We ran r²SCAN+rVV10 on AlPtBiSe4 in Pnma, No. 62 and found that its formation energy is -0.59 eV per atom.
When KScTe<sub>2</sub> in R-3m, No. 166 is calculated with r²SCAN+rVV10, the volume is 31.9 Å³ per atom.